First-principles data

Q: What does DFT-r2SCAN give for the recoil ejection of Cl from the surface of Si(100)-(2×1), with one OH and one H on each dimer, and every OH on the same side of the row, then modified (OH replaced by Cl: 3.4 per nm²) (kick along the outward normal to the Cl atom, which has 1 Cl-Si bond to the surface and is outermost, 1.18 nm² cell at 0 K) (remark: Bader's method divides the host's own bonds unreliably)?
A: The average net atomic charge (Bader) per Si atom bonded to it before the recoil is applied is 0.63 e.